Computed values

| formula | system | theory | remark | result |
|---|---|---|---|---|
| amorphous SiO2 with 4.1 Si-CH3 per nm² | one impact of a neutral 25 eV Kr atom, incident along the normal, on a line that passes 0.98 Å from H 1.2 Å above the top and 1.54 Å from H 1.4 Å above the top, slab at 0 K, at the moment of the greatest force on the projectile | r2SCAN molecular dynamics | one trajectory, not a mean; a learned potential made the glass | F_net on the projectile 9.0 eV/Å; d(projectile–nearest H) 1.98 Å; projectile position along the inward surface normal, with the highest host atom as zero -1.67 Å |
| Mo(110) surface with θ_O = 0.5 ML in threefold hollow sites and (2×1) order | one impact of a neutral 35 eV Ar atom, incident along the normal, aimed at a point 0.1 Å from the highest Mo atom, on a line that passes 1.77 Å from O 1.1 Å above the top and 1.78 Å from O 1.1 Å above the top, slab at 0 K, at the moment of the greatest force on the projectile | r2SCAN molecular dynamics | one trajectory, not a mean | F_net on the projectile 79.2 eV/Å; d(projectile–nearest Mo) 1.48 Å; projectile position along the inward surface normal, with the highest host atom as zero -1.40 Å; kinetic energy (KE) of the impinging particle 5.62 eV |
| hydroxylated monoclinic HfO2(-111), with 2.3 terminal OH and 2.3 bridging OH per nm², after adding 6.1 HF per nm² | one impact of a neutral 25 eV Ar atom, incident along the normal, aimed at a point 0.1 Å from the highest Hf atom, on a line that passes 1.56 Å from H 0.9 Å above the top and 1.62 Å from H 0.8 Å above the top, slab at 0 K, at the moment of the greatest force on the projectile | r2SCAN molecular dynamics | one trajectory, not a mean | F_net on the projectile 26.7 eV/Å; d(projectile–nearest F) 1.59 Å; projectile position along the inward surface normal, with the highest host atom as zero -1.19 Å |